Calculated properties

Compound & System & Theory & Remark & Total net spin on hafnium atoms [electrons] & Total net spin on oxygen atoms [electrons] & Total net spin on phosphorus atoms [electrons] & Total net spin on silicon atoms [electrons] \\
\hline
zircon-type HfSiO4 & point defect P_Si, defect charge 0, electron spin 1/2, point symmetry ~C2 & HSE06 & this charge is never the stable one & 0.04 & 0.47 & 0.48 & 0.01 \\